DFT results

At the r2SCAN level, Ir2NiCuAl8 (C222) shows a DOS within ~0.4 eV of EF of 0.394 states/eV per atom.
At the PBEsol level, BaCu2S3 (Cmcm) (on the lattice of BaFe2S3) shows a DOS within ~0.4 eV of EF of 0.683 states/eV per atom.
At the PBE level, Ta2MoCo9 (R-3m) (+1.6% [0001] uniaxial strain) shows a DOS within ~0.4 eV of EF of 0.973 states/eV per atom.
According to PBE, W4Mo3N7 (P-6m2) (P-6m2 ordering, 21% unlike pairs) has a DOS within ~0.4 eV of EF of 0.559 states/eV per atom.